First-principles data

At the RPBE level, intergranular nitrogen diffusion along the Σ3(112)[1-10] symmetrical tilt boundary in fcc rhodium (remark: the same calculation in r2SCAN missed its lab check) shows a segregation energy from the Rh lattice interior, most stable bulk site as reference (negative = stable segregation) of -0.65 eV. At the RPBE level, Au diffusion along the coincidence interface of Rh(111) with Ti-terminated TiN(111) (matched at 16:13 surface cells, rotated by 13.9°, TiN strained by -0.4% and -0.4%) (remark: the same calculation in r2SCAN missed its lab check; an idealized interface; metastable, as the host can rebuild around the defect) shows a segregation energy from the Rh lattice interior, most stable bulk site as reference (negative = stable segregation) of -0.30 eV.